Computed values

## Si(110):H with one H on every top-layer Si atom, after uptake of 2.4 HF per nm², 1.25 nm² cell
RPBE//r2SCAN+rVV10 results
remark: a rebuilt layer, which a real surface needn't reach; r2SCAN+rVV10 missed its lab check on level shifts
E_vac(modified) − E_vac(unmodified), each relative to the potential deep in the slab: 0.46 eV

## amorphous SiBCN with 8% H (modelled as Si28B24N54C8H10), one NH3 molecule, at one cell's bottleneck, centred 1.47 Å from the nearest atom of the undisturbed glass, closest contact H to N 1.93 Å, at the transition state
r2SCAN+rVV10 results
remark: the glass is a bond-switching model; for the intact gas, which may also react with the glass; the gas only turns or shifts at the saddle; counted from a lower form of the glass; a lower path may be missing
7th highest guest harmonic frequency in the frozen-host approximation: 560 1/cm
8th highest guest harmonic frequency in the frozen-host approximation: 470 1/cm
9th highest guest harmonic frequency in the frozen-host approximation: 410 1/cm
10th highest guest harmonic frequency in the frozen-host approximation: 310 1/cm
11th highest guest harmonic frequency in the frozen-host approximation: 250 1/cm

## one N atom replacing one O atom in a-InGaZnO4 at a reduced density of 5.53 g/cm³, at an O site originally bonded to Ga at 1.86 Å, Zn at 1.96 Å, In at 2.11 Å, Fermi level at the conduction band minimum, against ½N2 and ½O2
r2SCAN meta-GGA results
remark: a learned potential made the glass; not checked against measurements, and a related check on crystals missed; a single hole may be bound too weakly; one site in one model
formation energy of the defect in the 0 charge state: 4.42 eV

## Mo [#229], migration of the Re_{Mo}–Va_{Mo} pair, path: the lowest for long-range travel
r2SCAN meta-GGA results
remark: a rival form or path lies close; the same calculation in PBEsol missed its lab check
lowest principal value of the elastic dipole difference, saddle point minus orientation-averaged ground state (positive = expansive): -1.7 eV
intermediate principal component of the activation elastic dipole, saddle point minus orientation-averaged ground state (positive if it expands the crystal): 1.6 eV
maximum eigenvalue of the elastic dipole difference P_saddle − ⟨Pgs⟩, with ⟨ ⟩ the average over orientations (positive = expansive): 1.6 eV